Simulation summary

Crystal, System, Method, Remark, Result
gaseous SbFCl, name: chlorofluoroantimony, ωB97M-V//ωB97X-D3(BJ), not checked against measurements, vertical ionization energy 8.58 eV; adiabatic ionization energy 8.47 eV; vertical electron affinity 1.45 eV
gaseous GeHF2Cl, name: chlorodifluorogermane, PBE0-D3(BJ)//ωB97X-D3(BJ), -, vertical ionization energy 12.52 eV
gaseous TaOCl, name: chlorooxotantalum, B2GP-PLYP-D3(BJ)//ωB97X-D3(BJ), not checked against measurements; a ground state's spin is unsure; lacks the spin-orbit correction, vertical ionization energy 7.88 eV; adiabatic ionization energy 7.76 eV; vertical electron affinity 1.56 eV; adiabatic electron affinity 1.72 eV
gaseous AlMe(Me-amd), "name: (N,N'-dimethylacetamidinato)(methyl)aluminium", ωB97M-V//ωB97X-D3(BJ), not checked against measurements, vertical ionization energy 5.80 eV; adiabatic ionization energy 4.74 eV; vertical electron affinity 0.04 eV; adiabatic electron affinity 0.44 eV; anion vertical detachment energy 0.77 eV
gaseous c-C3F6, name: hexafluorocyclopropane, r²SCAN-D4//ωB97X-D3(BJ), this method's mean absolute error is over its lab check's limit, vertical ionization energy 11.50 eV; adiabatic electron affinity 0.56 eV
gaseous pyrrolidine, -, B2GP-PLYP-D3(BJ)//ωB97X-D3(BJ), -, vertical ionization energy 8.91 eV; adiabatic ionization energy 7.85 eV
gaseous GeH2F, name: fluorogermyl radical, PBE0-D3(BJ)//ωB97X-D3(BJ), not checked against measurements, vertical ionization energy 9.34 eV; adiabatic ionization energy 8.30 eV; vertical electron affinity 1.29 eV; adiabatic electron affinity 1.97 eV; anion vertical detachment energy 2.48 eV
gaseous SbEtCl2, name: dichloro(ethyl)antimony, PBE0-D3(BJ)//ωB97X-D3(BJ), not checked against measurements, vertical ionization energy 9.28 eV; adiabatic ionization energy 8.91 eV; adiabatic electron affinity 1.59 eV; anion vertical detachment energy 3.19 eV
gaseous CdF2, name: cadmium difluoride, ωB97M-V//ωB97X-D3(BJ), -, vertical ionization energy 13.10 eV
gaseous TiClI, name: chloroiodotitanium, ωB97M-V//ωB97X-D3(BJ), -, vertical ionization energy 8.36 eV
gaseous PHEt, name: ethylhydridophosphorus, CCSD(T)//ωB97X-D3(BJ), not checked against measurements, vertical ionization energy 8.71 eV; adiabatic ionization energy (the cation is rearranged) 7.98 eV; vertical electron affinity 0.87 eV; adiabatic electron affinity 1.00 eV; anion vertical detachment energy 1.00 eV
gaseous SeH(NMe2), name: (dimethylamido)hydridoselenium, r²SCAN-D4//ωB97X-D3(BJ), not checked against measurements, vertical ionization energy 8.70 eV; adiabatic ionization energy 7.49 eV; adiabatic electron affinity (the anion is in loosely held pieces) 0.73 eV; anion vertical detachment energy (the anion is in loosely held pieces) 2.54 eV
gaseous CCl2BrI, name: bromodichloroiodomethane, r²SCAN-D4//ωB97X-D3(BJ), this method's mean absolute error is over its lab check's limit, vertical ionization energy 9.38 eV
gaseous V(NH2)4, name: tetraamidovanadium, r²SCAN-D4//ωB97X-D3(BJ), not checked against measurements, vertical ionization energy 7.17 eV; adiabatic ionization energy 6.52 eV; adiabatic electron affinity 0.20 eV; anion vertical detachment energy 0.75 eV
gaseous MoCpF, name: (cyclopentadienyl)fluoromolybdenum, r²SCAN-D4//ωB97X-D3(BJ), not checked against measurements, vertical ionization energy 6.69 eV; adiabatic ionization energy 6.55 eV; vertical electron affinity 0.37 eV; adiabatic electron affinity 0.43 eV; anion vertical detachment energy 0.44 eV
gaseous ZnF(NH2), name: amidofluorozinc, ωB97M-V//ωB97X-D3(BJ), not checked against measurements, vertical ionization energy 10.05 eV; adiabatic ionization energy 9.61 eV; adiabatic electron affinity 0.23 eV; anion vertical detachment energy 1.32 eV
gaseous WO2(OMe)2, name: dimethoxodioxotungsten, PBE0-D3(BJ)//ωB97X-D3(BJ), not checked against measurements, vertical ionization energy 10.45 eV; adiabatic ionization energy 9.91 eV; adiabatic electron affinity 0.80 eV; anion vertical detachment energy 2.13 eV
gaseous NiH, name: nickel monohydride, B2GP-PLYP-D3(BJ)//ωB97X-D3(BJ), not checked against measurements; spin-contaminated, vertical ionization energy 8.14 eV; adiabatic ionization energy 8.14 eV; vertical electron affinity 0.49 eV
gaseous Sc(MeCp), name: (methylcyclopentadienyl)scandium, r²SCAN-D4//ωB97X-D3(BJ), not checked against measurements, vertical ionization energy 5.44 eV; adiabatic ionization energy 5.41 eV; vertical electron affinity 0.48 eV; adiabatic electron affinity 0.53 eV; anion vertical detachment energy 0.55 eV
gaseous PbI3, name: lead triiodide, CCSD(T)//ωB97X-D3(BJ), not checked against measurements, vertical ionization energy 8.30 eV; adiabatic ionization energy (the cation is rearranged) 7.69 eV; adiabatic electron affinity 4.32 eV
gaseous HfCl(OMe), name: chloro(methoxo)hafnium, B2GP-PLYP-D3(BJ)//ωB97X-D3(BJ), not checked against measurements; the spin-orbit correction may lower a closed shell slightly too much, vertical ionization energy 7.34 eV; adiabatic ionization energy 6.82 eV; vertical electron affinity 0.56 eV; adiabatic electron affinity 0.69 eV
gaseous CMe2, name: dimethylcarbon, B2GP-PLYP-D3(BJ)//ωB97X-D3(BJ), not checked against measurements; a ground state's spin is unsure, vertical ionization energy 8.21 eV; adiabatic ionization energy 7.43 eV
gaseous SiH3F, name: fluorosilane, PBE0-D3(BJ)//ωB97X-D3(BJ), -, vertical ionization energy 12.47 eV
gaseous TeMe(SH), name: methyl(sulfanyl)tellurium, B2GP-PLYP-D3(BJ)//ωB97X-D3(BJ), not checked against measurements, vertical ionization energy 8.29 eV; adiabatic ionization energy 7.89 eV; adiabatic electron affinity 0.81 eV; anion vertical detachment energy 1.67 eV